Q: What does PBEsol give for the (1 1 0) facet of Ni3Cu (P4/mmm) (8.7 Å thick film)?
A: The electronic density of states near the Fermi level (within about 0.2 eV) is 1.538 states/eV per atom, the near-E_F spin polarization is -75.48 % and the maximum local spin moment is 0.752 μB.

Task: estimate the LDA result for the (010) surface of MnFe2Ni3 (Amm2) (5.2 Å film).
Answer: electronic density of states near the Fermi level (within about 0.2 eV) 1.252 states/eV per atom and maximum local spin moment 3.877 μB